{"formula": "stannite-type Cu₂MgSnS₄", "case": "Va_S defect", "xc": "the study of a defect (r2SCAN, against HSE06's band edges)", "defect formation enthalpy at mid-gap EF under the growth conditions most favourable to the defect [eV]": 1.26}
{"formula": "HfTi3N4", "sg": "Pm-3m", "case": "interstitial H", "xc": "r2SCAN meta-GGA", "Eb of one added H atom [eV]": -1.89, "partial atomic volume of a single added H atom [Å3]": 4.9, "net spin moment change of the simulation cell after inserting one hydrogen atom [μB]": 0.00}
{"formula": "cubic Y₃ZrN₄ (100) surface", "sg": "#221", "xc": "the study of adsorption in HSE06+D4 (starting from r2SCAN's structures)", "adsorption energy ΔE_O calculated with HSE06+D4 [eV]": -0.82}
{"formula": "orthorhombic TiTa₆W₅ (100) surface", "sg": "#71", "xc": "r2SCAN meta-GGA", "surface formation energy [J/m^2]": 2.92}